First-principles data

[DFT (r2SCAN)] Cd6S5Se (space group Cm): formation energy per atom = -0.79 eV atom⁻¹
[DFT (r2SCAN)] TaW2Ge2Si4 (space group Cm) (remark: doubtful: it includes the strain energy of another functional's geometry): formation energy per atom = -0.18 eV atom⁻¹
[PBEsol+D3(BJ)] Sb4Se3Te3, 2D sheet (remark: doubtful: it includes the strain energy of another functional's geometry): formation energy per atom = -0.02 eV atom⁻¹
[DFT (PBE)] TaVRu2 (space group P4/mmm) (remark: doubtful: it includes the strain energy of another functional's geometry): formation energy per atom = -0.26 eV atom⁻¹
[MACE-MPA-0 (machine-learned potential)] PbHgS2 (space group R3m): formation energy per atom = -0.26 eV atom⁻¹
[DFT (PBE)] Mn3Pt (space group P63/mmc) (remark: doubtful: it includes the strain energy of another functional's geometry): formation energy per atom = -0.16 eV atom⁻¹
[DFT (LDA)] HfSnS4 (space group C2/m) (remark: doubtful: it includes the strain energy of another functional's geometry): formation energy per atom = -1.04 eV atom⁻¹
[DFT (PBE)] Mg2Cd6S3Se5 (space group Cm): formation energy per atom = -0.79 eV atom⁻¹
[PET-MAD-S 1.6 (machine-learned potential)] Cs2GeF6 (space group Fm-3m): formation energy per atom = -3.04 eV atom⁻¹
[DFT (PBE)] orthorhombic tridymite (SiO2) (space group C2221): formation energy per atom = -2.78 eV atom⁻¹; vs observed: SiO2 (alpha quartz, P3121): formation enthalpy = -910.94 kJ/mol
[RPBE] rock-salt PbSe (space group Fm-3m) (remark: doubtful: it includes the strain energy of another functional's geometry): formation energy per atom = -0.50 eV atom⁻¹; vs observed: formation enthalpy = -102.9 kJ/mol (298 K)
[DFT (r2SCAN)] Ba2SbVO6 (space group Pm) (remark: doubtful: it includes the strain energy of another functional's geometry): formation energy per atom = -2.46 eV atom⁻¹